Computed values

With HSE, we obtain for hexagonal Ti$_{3}$MgN$_{2}$ [P6$_{3}$/mmc] a formation energy from the elements of -1.28 eV/atom.